First-principles data

ordered SrHgSe$_{0.5}$S$_{1.5}$ (space group Pm, #6) by PBEsol → net magnetization 0.00 μB/atom
alpha-GeS by DD-r²SCANH with spin-orbit coupling → theoretical VBM–CBM gap 1.74 eV [expt.: band gap 1.65 eV]
rhombohedral Cr2Se3 (space group R-3) by r²SCAN+rVV10 → enthalpy of formation -0.83 eV/atom [expt.: Cr2Se3 (γ): formation enthalpy -246.7 kJ/mol (298.15 K, from Gibbs energy at 453 K and calorimetric entropies, electrochemical cell)]
CClF$_5$ (space group Pm, #6) by rev-vdW-DF2 → net magnetization 0.00 μB/atom